{"compound": "CdSiN2 (110)", "space_group": "I-42d", "system": "slab thickness = 13.5 Å", "method": "HSE06", "calculated bandgap [eV]": 2.69}
{"compound": "ordered MoReS2.5Te1.5", "space_group": "Pm", "method": "r²SCAN+rVV10", "unit-cell edge length a [Å]": 5.707, "b-axis lattice constant [Å]": 3.250, "c [Å]": 13.33}
{"compound": "V3Al", "space_group": "Pm-3n", "system": "Sn(Al), 1 of 8 replaced", "method": "r2SCAN", "DOS within ~0.4 eV of EF [states/eV per atom]": 1.376}
{"compound": "Hf2TiS3Se3", "space_group": "R3", "method": "HSE06+D3", "median optical transition energy E_med [eV]": 4.133}
{"compound": "MgSc6Ir5", "space_group": "Immm", "method": "SevenNet-0 (machine-learned potential)", "lowest ω_opt(Γ) (< 0 if imaginary) [cm⁻¹]": 47.52}
{"compound": "MoFeRh14", "space_group": "P4/mmm", "system": "Pd(Rh) (site 2 of 5), 1 of 28 replaced", "method": "r²SCAN+rVV10", "DOS within ~0.4 eV of EF [states/eV per atom]": 1.066, "near-EF spin polarization [%]": 1.23, "net spin magnetic moment per cell [Bohr magnetons]": 7.238, "maximum local spin moment [Bohr magnetons]": 3.412}
{"compound": "Ag4Cu3Al", "space_group": "R3m", "method": "EAM (force field)", "bulk modulus K [GPa]": 115}
{"compound": "CaCuO2", "space_group": "Cmmm", "method": "GAM", "mean atomic volume [A^3/atom]": 12.5}